Computed values

| Compound | System | Functional | Remark | Δ_rH(298 K) [eV] |
|---|---|---|---|---|
| reaction 1/2 [RhCl(PF3)2]2(g) + 1/2 chd(g) → Rh(s) + 1/2 C6H6(g) + 2 PF3(g) + HCl(g) | chd: 1,3-cyclohexadiene | ωB97M-V with measured sublimation enthalpies | this method missed its lab check | 0.52 |
| reaction Ru(cymene)(tmm)(g) + 14 HCHO(g) → Ru(s) + 7 C2H2(g) + 14 CO(g) + 17 H2(g) | cymene: p-cymene, tmm: trimethylenemethane | ωB97M(2) with measured sublimation enthalpies | the same calculation in ωB97M-V missed its lab check | 15.86 |
| the reaction 5 Ti(CH3)2Cp2(g) + 13 SiH4(g) → Ti5Si3(s) + 10 cyclo[CH(SiH3)CHCHCHCH](g) + 5 C2H4(g) + 16 H2(g) | - | ωB97M-V with measured sublimation enthalpies and rev-vdW-DF2's formation energy of the solid | this method missed its lab check | 4.54 |
| the reaction Co(acac)2(g) + Si2H6(g) → Co(s) + 2 SiH3OC(CH3)(CHC(CH3)(O))(g) | acac: acetylacetonate | ωB97M-V with measured sublimation enthalpies | this method missed its lab check | -1.06 |
| TiF4(g) + 6 SiH3Cl(g) → TiSi2(s) + SiF4(g) + 3 SiCl2(g) + 9 H2(g) | - | CCSD(T) with measured sublimation enthalpies and rev-vdW-DF2's formation energy of the solid | - | 1.72 |
| reaction 3 MoO2Br2(g) + 7 SiCl4(g) + 11 H2(g) → Mo3Si(s) + 6 SiBrCl3(g) + 10 HCl(g) + 6 H2O(g) | - | CCSD(T) with measured sublimation enthalpies and rev-vdW-DF2's formation energy of the solid | - | 0.41 |
| reaction IrCp(CO)2(g) + 1/2 H2(g) → Ir(s) + CpH(g) + 2 CO(g) | - | ωB97M-V with measured sublimation enthalpies | this method missed its lab check | 0.71 |
| W(CH3)6/O3 process for W, W(CH3)6(g) + 12 O3(g) → W(s) + 6 CO2(g) + 9 H2(g) + 12 O2(g) | - | CCSD(T) with measured sublimation enthalpies | - | -45.66 |
| deposition of Mo5Si3(s) from 5 MoOCl4(g), 3 SiCl4(g) and 21 H2(g) with release of 32 HCl(g) and 5 H2O(g) | - | CCSD(T) with measured sublimation enthalpies and rev-vdW-DF2's formation energy of the solid | - | 1.03 |
| reaction NiCp(NO)(g) + 5 H2O2(g) → Ni(s) + 5 CO2(g) + 15/2 H2(g) + NO(g) | - | CCSD(T) with measured sublimation enthalpies | - | -13.79 |
| reaction Pt(CH3)2(cod)(g) + CH3CH(CH3)OH(g) → Pt(s) + CH3C(CH3)O(g) + 5 C2H2(g) + 5 H2(g) | cod: 1,5-cyclooctadiene | CCSD(T) with measured sublimation enthalpies | - | 11.21 |
| the reaction Cu(hfac)2(g) + 11 H2O2(g) → Cu(s) + 10 CO2(g) + 6 H2O(g) + 12 HF(g) | hfac: hexafluoroacetylacetonate | ωB97M-V with measured sublimation enthalpies | this method missed its lab check | -40.28 |
| the reaction Co(Me-amd)2(g) + 2/3 Si3H8(g) → CoSi2(s) + 2 CH3CHNCH3(g) + 2 HCN(g) + 11/3 H2(g) | Me-amd: N,N'-dimethylacetamidinate | ωB97M(2) with measured sublimation enthalpies and rev-vdW-DF2's formation energy of the solid | the same calculation in ωB97M-V missed its lab check | 0.08 |
| reaction 3 MoO2Cl2(g) + 2 (CH3)2NNH2(g) → Mo(s) + 2 MoOCl3(g) + 4 CO(g) + 8 H2(g) + 2 N2(g) | - | ωB97M(2) with measured sublimation enthalpies | the same calculation in ωB97M-V missed its lab check | 3.97 |
| reaction 2 Ni(acac)2(g) + 7 Al(C2H5)3(g) → Ni2Al3(s) + 4 Al(C2H5)2(acac)(g) + 13 C2H4(g) + 13/2 H2(g) | acac: acetylacetonate | ωB97M(2) with measured sublimation enthalpies and rev-vdW-DF2's formation energy of the solid | the same calculation in ωB97M-V missed its lab check | -0.77 |
| reaction Mo(C6H6)2(g) + 2 SiH3N(CH3)2(g) → MoSi2(s) + C6H6(g) + 2 CH3NCH2(g) + 3 C2H2(g) + 4 H2(g) | - | ωB97M-V with measured sublimation enthalpies and rev-vdW-DF2's formation energy of the solid | this method missed its lab check | 5.48 |
| gas–solid reaction ScI3(g) + 5/2 SiH2Cl2(g) → ScSi(s) + 3/2 SiI2(g) + 5 HCl(g), written per ScI3 molecule | - | CCSD(T) with measured sublimation enthalpies and rev-vdW-DF2's formation energy of the solid | - | 6.16 |
| reaction Ru(C6H6)(chd)(g) + AlH(CH3)2(g) → RuAl(s) + 2 C6H6(g) + 1/2 H2(g) + 2 CH4(g) | chd: 1,3-cyclohexadiene | CCSD(T) with measured sublimation enthalpies and rev-vdW-DF2's formation energy of the solid | - | -3.68 |